Computed values

K2CuGa3Se6 (potassium copper gallium selenide) [C2/c], geometry optimized at the r²SCAN+rVV10 level by G0W0 from r2SCAN -> calculated lowest direct bandgap 2.72 eV
AuVO4 (gold vanadium oxide) [Cc] by r2SCAN+rVV10 -> V_zz at the Au nucleus -9.87 ×10²¹ V/m², asymmetry parameter η of the Au EFG tensor 0.77, magnitude of C_Q(Au) 131 MHz, highest pure quadrupole resonance frequency of gold 71.4 MHz
gittinsite (CaZrSi2O7), Ca_Zr, at the defect's most favorable μ limit by r2SCAN with HSE06 band edges -> formation energy ΔE_f with the Fermi level at the center of the bandgap 0.86 eV
NbO2I [Pnma], n-type carriers by HSE06 + SOC -> maximum PF/τ at 300 K 14 ×10¹⁰ W/(m K² s), maximum PF/τ at 600 K 35 ×10¹⁰ W/(m K² s), maximum PF/τ at 900 K 56 ×10¹⁰ W/(m K² s)
intermetallic SrIr3Sn2 [P6/mmm] by DFT (r2SCAN) -> V_zz at the Ir nucleus 8.10 ×10²¹ V/m², asymmetry parameter η of the Ir EFG tensor 0.07
Nb3Si(100) deposited on In2O3(100) by r2SCAN+rVV10 (remark: this method failed a lab check: work of separation) -> ideal work of separation 3.06 J/m^2
Sc(TeO3)F [Pnna], Sc-site vanadium, 4d (0.07, 0.25, 0.25), growth limit minimizing the defect's ΔH_f by r2SCAN with HSE06 band edges -> defect formation energy at the valence band maximum (q = +2) -1.23 eV, defect formation energy at the valence band maximum (q = +1) -0.88 eV
intermetallic La6Mg2CoRu [Fm-3m] by DFT (r2SCAN) -> V_zz at the Ru nucleus 0.00 ×10²¹ V/m²
intermetallic CsAuGa2 [Cmcm], 197Au Mössbauer parameters by DFT (r2SCAN) -> Au quadrupole splitting 2.53 mm/s, V_zz at the Au nucleus 23.8 ×10²¹ V/m², asymmetry parameter η of the Au EFG tensor 0.07
P-43m Cu3NbSe4(100) on Cmc21 Cs2Se3(010) by r2SCAN+rVV10 -> ideal work of separation 0.55 J/m^2, interface dipole potential step ΔV 2.14 eV
Rb2PaSnSe4 (rubidium protactinium tin selenide) [P2/m] by r2SCAN+rVV10 -> hull distance 16 meV atom⁻¹, ΔH_f (incl. SOC) -1.333 eV per atom
intermetallic Ba12SrAu6 [Im-3], 197Au Mössbauer parameters by DFT (r2SCAN) -> Au quadrupole splitting 2.22 mm/s, V_zz at the Au nucleus 20.9 ×10²¹ V/m², asymmetry parameter η of the Au EFG tensor 0.14
HgNiCoF6 [P-31c] by r2SCAN+U -> magnitude of C_Q(Ni) 0.750 MHz, highest pure quadrupole resonance frequency of nickel 0.375 MHz
Ba2ZnO3 (barium zinc oxide) [C2/c], n-type carriers by HSE06 + SOC -> maximum PF/τ at 300 K 5.1 ×10¹⁰ W/(m K² s), maximum PF/τ at 600 K 15 ×10¹⁰ W/(m K² s), maximum PF/τ at 900 K 26 ×10¹⁰ W/(m K² s)
intermetallic BaAuZnGa2 [I-4m2] by DFT (r2SCAN) -> magnitude of C_Q(Au) 112 MHz, highest pure quadrupole resonance frequency of gold 55.9 MHz
BiInSe3 [R3m], electrons by HSE06 + SOC -> maximum PF/τ at 300 K 5.8 ×10¹⁰ W/(m K² s)